Simulation summary

Calculations on a surface Rh atom (bonded to 9 Rh, and to Cl and Mo of the adsorbate; 0.2 Å above the adsorbate-free surface's top heavy atom; one of 2 alike) beside the adsorbed product of the step MoCl5 → MoCl4* + Cl* on Rh(111) (clean surface) (coverage 1.01 per nm²) with r2SCAN+rVV10 (remark: the product may have lower forms) yield a minimum Rh–Rh bond length of 2.65 Å, a largest bonded Rh–Rh distance of 2.82 Å, a Rh–Cl(ads) bond length of 2.41 Å and a Rh–Mo(ads) bond length of 2.80 Å.